According to WC, Nb2TiC3 in P-3m1 has a density of states within about 0.2 eV of the Fermi energy of 0.341 states/eV per atom. At the vdW-DF-C09 level, YTe3 in Cmcm, #63 (+4.5% shear strain between [010] and [001]) shows a density of states within about 0.2 eV of the Fermi energy of 0.245 states/eV per atom. According to r²SCAN, Fe2Co2N in P4/mmm, #123 (+0.8% biaxial strain in the (001) plane) has a density of states within about 0.2 eV of the Fermi energy of 0.682 states/eV per atom, a spin polarization around the Fermi energy of -70.79 % and a largest on-site spin moment of 2.786 μ_B. According to r²SCAN, CoC in Pnma (on the lattice of CoB) has a density of states within about 0.2 eV of the Fermi energy of 0.617 states/eV per atom, a spin polarization around the Fermi energy of -9.93 % and a largest on-site spin moment of 0.149 μ_B.